Simulation summary

## amorphous Si3N4 with 4.3 NH2 and 4.3 NH per nm², reaction N-H* + Ru(EtCp)2 → N-Ru(EtCp)* + EtCpH (Ru(EtCp)2 = bis(ethylcyclopentadienyl)ruthenium) at a full inhibitor layer of pivalic acid (bound by tBuCOOH + NH2* → C5H9O2* + NH3; 3.4 per nm²), 1.16 nm² cell, gas at 10 Pa
transition-state theory on r2SCAN+rVV10 results
remark: not checked against measurements; a structure isn't fully relaxed; from a constrained structure, not a true saddle; its edge-sharing tetrahedra may be unusually reactive; one patch of a glass that a learned potential made; the final products' energy is unknown; the slab has a lower form; with estimated vibrations
log10(net TOF / s⁻¹) at 150 °C, without competing reactions: -110.6
log10(net TOF / s⁻¹) at 250 °C, without competing reactions: -89.8
log10(net TOF / s⁻¹) at 350 °C, without competing reactions: -75.6

## amorphous InGaZnO4 of low density (4.75 g/cm³), Ga atom (bonded to 4 O; 3.33 Å from the defect) at an O vacancy (charge +2; the missing O was bonded to 1 In, 1 Ga and 1 Zn; nearest metals Zn at 1.9 Å, In at 2.2 Å, Ga at 2.5 Å, Ga at 3.2 Å and Ga at 3.3 Å)
r²SCAN results
remark: not checked against measurements; a learned potential made the glass; without the cell's charged background, about 0.2 eV higher per unit of positive charge; with the core hole its sign may differ
ΔE_B(Ga 1s, initial state) with respect to the pristine-film Ga average: 0.30 eV
defect-induced initial-state shift in the Ga 1s binding energy of the same atom: 0.32 eV

## XeF2 adsorbed at the bare (-111) face of monoclinic ZrO2, coverage 0.75 per nm², reacted: split into Xe (on Zr) and 2 × F (on Zr), 2 Xe-F bonds opened
ωB97M-V//r2SCAN+rVV10 results
remark: not checked against measurements; other products may be lower
reactive adsorption energy relative to the gas-phase molecule (negative = exothermic): -3.18 eV

## H-covered Ni(110) at a coverage of 1.5 H atoms/nm², starting from the clean surface, reaction H(g) → H(surface), 0.68 nm^2 surface supercell
rev-vdW-DF2//r2SCAN+rVV10 results
remark: r2SCAN+rVV10 missed its lab check; its electronic state is in doubt
coverage-averaged reaction energy, 0 → this coverage: -2.81 eV

## Si(001)/Si4O5N2 interface, Si dangling bond (backed by three Si, a model of the Pb1 centre) near the interface, 1.0 Å into the Si from interface 2, total charge 0, reaction: Si• + H2 → Si-H + H
HSE results
remark: one path at one site in one model; the released atom ends up bonded, not free; this method missed its lab check
initial-state energy on the reaction path, measured from the bare neutral dangling bond and isolated H2: 0.43 eV
apparent activation energy relative to the separated neutral dangling bond and gas-phase H2: 1.38 eV
ΔE_FS vs. DB⁰ + H2(g): 0.85 eV
energy of the separated products relative to the separated reactants: 1.20 eV

## chd adsorbed on Si-terminated tetragonal WSi2(112), chd: 1,3-cyclohexadiene
rev-vdW-DF2 results
d_min(C–Si), adsorbate C to surface Si: 1.98 Å
longest C–C bond in the adsorbed species: 1.55 Å

## amorphous HfO2 surface bearing 6.7 OH groups per nm², reaction OH* + Si(nBu)(OH)3 → C4H11O3Si* + H2O (Si(nBu)(OH)3 = butyltrihydroxysilane), simulation cell cross-section 1.19 nm²
HSE06-D3(BJ)//r2SCAN+rVV10 results
remark: r2SCAN+rVV10 missed its lab check on barriers; a lower path may exist; one patch of a glass that a learned potential made
activation energy E_a referenced to the adsorbed state: 0.47 eV
E_TS − E(separated reactants): -1.54 eV

## Ba-substituted perovskite SrTiO3 (4 Ba on Sr sites per 8 formula units), one quasi-random cell, (001) film at 0% biaxial strain, space group Cc, pseudocubic axes a ≤ b
GGA-PBEsol results
remark: not checked against measurements; for one orientation of the dopants
unit cell parameter a: 3.941 Å
b: 3.941 Å
unit cell parameter c: 3.943 Å
V/f.u.: 61.24 Å³
mean metal–anion–metal bridging angle between octahedra: 173.8 degrees
maximum angular distortion of the unit cell from 90°: 0.1 degrees

## an O vacancy with added 2 H near the interface of amorphous Al2O3 on amorphous InGa3Zn2O8, 0.8 Å into the amorphous InGa3Zn2O8 from interface 2
r²SCAN results
remark: one site in one model; a lower structure may be missing; the passivant doesn't stay bonded at the defect; not checked against measurements
binding energy (positive if bound) relative to 2 separate atoms of interstitial H 5.5 Å into the amorphous InGa3Zn2O8, Fermi level at the VBM of amorphous InGa3Zn2O8: -0.36 eV
energy gained by binding 2 separate interstitial H atoms from 5.5 Å into a-InGa3Zn2O8 (positive if bound), E_F at the middle of the a-InGa3Zn2O8 band gap: -0.36 eV
E_bind (>0 if bound) with respect to 2 separate H_i at 5.5 Å inside a-InGa3Zn2O8, E_F at the a-InGa3Zn2O8 conduction-band minimum: -0.36 eV

## atomic O adsorbed on Si-terminated CoSi2(111) precovered with 16.1 Si per nm², cell cross-section 1.12 nm^2
optB88-vdW//rev-vdW-DF2 results
remark: the same calculation in rev-vdW-DF2 missed its lab check on clean surfaces
formation energy (reference species: H2O(g), H2(g)): -0.41 eV
coverage-induced change in adsorption energy from the clean surface (positive if weaker): -0.17 eV

## P42/mnm phase of SnO2 containing 1.7×10²¹ titanium atoms per cm³ in place of 6.25% of its tin atoms, neutral dopants on a regular lattice, r2SCAN cell of the dopant-free crystal, SOC off
TASK on r2SCAN geometries results
remark: the same calculation in HSE06 missed its lab check
theoretical E_g(doped) − E_g(undoped), taken between host-like band edges: 0.166 eV

## isolated neutral Ar–Ba diatomic system, lowest-energy electronic solution found, head-on encounter, energy as E_CM
scalar-relativistic CCSD(T) results
remark: not checked against measurements
distance of closest approach r_0 at E = 1 eV: 2.592 Å
distance of closest approach r_0 at E = 3 eV: 2.259 Å
distance of closest approach r_0 at E = 10 eV: 1.893 Å
distance of closest approach r_0 at E = 30 eV: 1.549 Å
distance of closest approach r_0 at E = 100 eV: 1.185 Å
distance of closest approach r_0 at E = 300 eV: 0.876 Å

## single Nb atom on free-standing monolayer 1H-MoSe2 with a single Mo vacancy
r2SCAN+rVV10 results
remark: not checked against measurements; the atom falls into the opening, which then holds it; a hop in from further out wasn't calculated; leaving the opening costs more
through-sheet diffusion barrier from where the atom lands: 0.00 eV

## gaseous Ti(MeCp)Br3⁻, doublet, anion of: tribromo(methylcyclopentadienyl)titanium
ωB97X-D3(BJ) results
minimum Br atomic spin population (Hirshfeld): 0.02
highest Hirshfeld-partitioned spin population at a single Br center: 0.04

## Ba2HfO4 (Ruddlesden-Popper), stress-free, space group I4/mmm, the ideal Ruddlesden-Popper cell's axes a ≤ b, single domain at 0 K and fixed strain
LDA results
remark: not checked against measurements
ε_r along b between E = −1 and +1 MV/cm: 40.5
induced dipole moment per unit volume along b in a 1 MV/cm field: 3.50 μC cm⁻²
energy storage density at 1 MV/cm along b: 1.74 J/cm³

## H2 adsorbed on bare cubic TaN(100), distorted, coverage 0.65 per nm², intact
r2SCAN+rVV10 results
remark: the thin slab distorts; the surface is metastable, as it has a lower form
adsorption-induced deformation energy of the surface: 0.03 eV
E_def(adsorbate): 0.01 eV
adsorbate-surface interaction energy relative to the deformed fragments: -0.21 eV
nonlocal correlation contribution to the adsorption energy (dispersion): -0.07 eV
adsorption ΔZPE: 0.12 eV
largest harmonic wavenumber of the adsorbed species: 4070 1/cm